Computed values

WC predicts that Hf5Pd (Cmmm, orthorhombic) (remark: doubtful: it includes the strain energy of another functional's geometry) has a formation energy of -0.16 eV per atom.
LDA predicts that Sc4Ru3Pd (I4/mmm, tetragonal) (remark: doubtful: it includes the strain energy of another functional's geometry) has a formation energy of -0.66 eV per atom.
mTASK predicts that AgCd2AlSe4 (Cm, monoclinic) has a calculated band gap of 1.85 eV.
HSE06+D3(BJ) gives LiCuCl3 (Cmc21, orthorhombic) (remark: doubtful: it includes the strain energy of another functional's geometry) a formation energy of -1.19 eV per atom.
rev-vdW-DF2 gives KOsOCl4 (C2/m, monoclinic) (uniaxial strain ε = -1.6% along [010]) a volume of 21.9 Å³ per atom.
r²SCAN gives Sc4MoIr3 (I4/mmm, tetragonal) (remark: doubtful) a volume of 17.0 Å³ per atom.
r2SCAN+rVV10 predicts that GaAl5N5Sb (P3m1, trigonal) (under biaxial strain of +1.5% in the (0001) plane) has a volume of 13.4 Å³ per atom.
HSE gives Au4SnGeSb2 (Imma, orthorhombic) (Imma-ordered, unlike-pair fraction 46%) (remark: doubtful: it includes the strain energy of another functional's geometry) a formation energy of 0.06 eV per atom.